cubic NbNi5 [F-43m, No. 216], vanadium replacing Nb, 1 in 4 by SevenNet-l3i5 (machine-learned potential) → ΔE_sub 0.86 eV
ZnTiN2 [I-42d], P substituting for N, 1 in 16 by HSE06 → ΔE_sub 2.02 eV
4H-zinc monosulfide, Ru replacing Zn (site 2 of 2), 1 in 16 by GGA-PBEsol → ΔE_sub 3.47 eV
LaYAgZn [P4mm], Zr substituting for Y, 1 in 8 by GGA-PBEsol → ΔE_sub 0.66 eV
monoclinic In2MnZr2S6 [C2/m, No. 12], Cd replacing In, 1 in 6 by r2SCAN+rVV10 (remark: not the ground state; doubtful: it includes the strain energy of another functional's geometry) → ΔE_sub 0.63 eV
tetragonal TaPd [P4/nmm, No. 129], Sc replacing Ta, 1 in 16 by r2SCAN+SOC (remark: doubtful: it includes the strain energy of another functional's geometry) → ΔE_sub -0.81 eV
orthorhombic Ca5SbP2 [Fmmm, No. 69], Te replacing P, 1 in 8 by SevenNet-l3i5 (machine-learned potential) → ΔE_sub -0.14 eV
tetragonal cadmium diarsenide (CdAs2) [I4122, No. 98], Au replacing Cd, 1 in 8 by LDA (remark: doubtful: it includes the strain energy of another functional's geometry) → ΔE_sub 0.91 eV